Computed values

## CuCoAl2 [P4/mmm], neutral Cu-on-Al antisite, 32-atom cell, from the pure elements
PET-OMat-S (machine-learned potential) results
defect formation energy: 0.83 eV

## AlIn2N3 [No. 156], neutral V(N) defect (site 6 of 6), 36-atom cell, from the pure elements
MACE-MPA-0 (machine-learned potential) results
defect formation energy: 3.24 eV

## Ge7Si [No. 25], neutral Ge(i) defect, 32-atom cell, Si-rich
rSCAN results
remark: doubtful: it includes the strain energy of another functional's geometry
defect formation energy: 4.05 eV

## In3P2Sb [No. 156], neutral V(Sb) defect, 24-atom cell, from the pure elements
PBE results
remark: doubtful: it includes the strain energy of another functional's geometry
defect formation energy: 1.02 eV

## IrNbTa2 [No. 225], neutral Ir(Nb) defect, 32-atom cell, from the pure elements
PBEsol results
defect formation energy: 0.44 eV

## AlCu2GaO4 [P-3m1], neutral Al vacancy, 32-atom cell, from the pure elements
MACE-MPA-0 (machine-learned potential) results
defect formation energy: 8.77 eV

## InAl2N3 [Cmc21], neutral In-on-Al antisite (site 1 of 2), 24-atom cell, from the pure elements
PBE results
remark: doubtful: it includes the strain energy of another functional's geometry
defect formation energy: 3.55 eV

## BiTe [P-3m1], neutral C interstitial, 36-atom cell, Bi-rich
revPBE+D3(BJ) results
remark: doubtful: it includes the strain energy of another functional's geometry
defect formation energy: 4.56 eV